1. KLa2TaO6 (No. 146), barium atom occupying a potassium lattice site (BaK), 1 out of 4: DD-r2SCANH calculated widest gap in the density of states around EF 3.964 eV, calculated HOMO-LUMO energy gap ΔEHL 1.822 eV, total magnetization of the cell 1 μB, largest single-site spin moment (m_max) 0.457 μB